Computed values

Ni7CrTa16O48 in C2/m; r²SCAN+U (remark: the magnetic order is undecided); magnetization M 0.03 μB per atom
pyrochlore erbium hafnate; r²SCAN; formation energy from the elements -3.86 eV atom⁻¹
V2MgCuO7 in P2/c, No. 13; r²SCAN; magnetization M 0.00 μB per atom
nickel tellurite (NiTeO3) in Pnma, No. 62; r²SCAN+U (remark: without LO-TO splitting); highest-frequency Γ mode without LO–TO splitting 696 1/cm
NiCoSi2 in P21/m, No. 11; r²SCAN; formation energy from the elements -0.45 eV atom⁻¹
CdSiN2 in Pna21, No. 33; r²SCAN; formation energy from the elements -0.73 eV atom⁻¹
Sr8YMn15Sb16 in Cm; r²SCAN+rVV10; shear modulus G 26 GPa; Young modulus 66 GPa
Hg4Te3S in I-42m, No. 121; r²SCAN; volume 32.9 Å³ per atom
Cr3RbO8 in C2/m, No. 12; HSE06; largest site-resolved magnetic moment 2.37 μ_B; magnetisation μ0M 0.00 T; min(E_non-FM) − EFM -7 meV per magnetic atom
NiGeO3 in R-3; r²SCAN+U; shear modulus G 106 GPa; Young modulus 273 GPa
Y12Si5S28 in P1, No. 1; r²SCAN; magnetization M 0.00 μB per atom
V2SiO5 in I41/amd, No. 141; r²SCANh; theoretical Eg^dir 2.25 eV; crystallographic density Dx 3.92 g/cm³; decomposition energy (negative if stable) -14 meV/atom
Ta5B6 in Cmmm, No. 65, dilute V dopant; r²SCAN; solution energy of V -1.19 eV; heat of solution of vanadium at its solubility limit 0.24 eV; V-induced volume change per dopant atom -3.8 Å3
VScGe in I4/mmm, No. 139; PBEsol; average vacancy-set energy 2.31 eV
Al2NiCa in Cmcm, No. 63; r²SCAN; elongation ratio of the Wulff shape 1.01; flatness of the crystal's equilibrium form 1.36; fractional area of the dominant set of symmetry-equivalent faces on the Wulff polyhedron 21 %; weighted surface energy of the Wulff shape 1.202 J/m²; energy of formation of a 5 nm nanocrystal -0.321 eV atom⁻¹; Wulff crystal sphericity 0.93
Mg4YLa in F-43m, No. 216; r²SCAN; formation energy from the elements -0.12 eV atom⁻¹
MnP-type ruthenium monophosphide, (011) slab; RPBE (remark: on (011), C next to Ru, O to P); final-state energy EFS for CO2 dissociation (adjacent fragments, RPBE) -0.06 eV
beta-silicon nitride in P63/m, No. 176, face: (1 0 0); a search for surface states (r²SCAN); theoretical energy range of the band gap covered by surface states 4.27 eV; theoretical energy by which filled surface states extend into the bandgap 0.76 eV; theoretical in-gap extent of unoccupied surface states below the bulk CBM 3.51 eV
Ba2Y2O5 in C2/m; HSE06; theoretical Eg^dir 4.52 eV; theoretical E_gap with SO coupling 4.35 eV
Ni8ZnSi2 in Immm; r²SCAN; volume 11.0 Å³ per atom
Al4Co3 in R-3m, No. 166, (01-15) slab; r²SCAN; surface energy 2.07 J/m²
CuGeAsSe in Pca21, No. 29; a fit to the RPA's screening (on r²SCAN's bands); screening parameter 1.22 Å⁻¹
GeVO4 in Cmmm, No. 65; r²SCAN+U; magnetization M 0.00 μB per atom
Sn3TeS2 in P-3m1, No. 164; HSE06; theoretical VBM–CBM gap 0.00 eV
RhSc3O6 in R-3, No. 148, neutral V_O defect; r²SCAN; total magnetic moment difference (cell with one vacancy minus perfect cell) 0.00 μ_B
In6Ni6Ho6H in P-6, No. 174, spin polarization neglected; r²SCAN; crystallographic density Dx 9.51 g/cm³; D(EF) 0.753 per eV per atom
Al2IrMn in P4/mmm, No. 123; r²SCAN; magnetization M 0.67 μB per atom
AlIn3P4 in P-43m, No. 215, H_i defect; the study of a defect (r²SCAN, against HSE06's band edges); defect formation enthalpy at mid-gap EF under the growth conditions most favourable to the defect 1.74 eV
AgMg2InSe4 in Cm; G₀W₀@r²SCAN (with r²SCAN's spin-orbit coupling added); theoretical G0W0+SOC direct band gap 1.40 eV; theoretical direct QP gap minus fundamental QP gap (G_0W_0, SOC included) 0.00 eV
ScLa15Ba8O32 in R-3m, No. 166; HSE06; theoretical VBM–CBM gap 4.77 eV
Sn5Pd6Ca3 in Pmmn, No. 59; r²SCAN; shear modulus G 25 GPa; Young modulus 69 GPa
ReHf2N2 in I4/mmm, No. 139, (001) slab; r²SCAN; work function φ 3.16 eV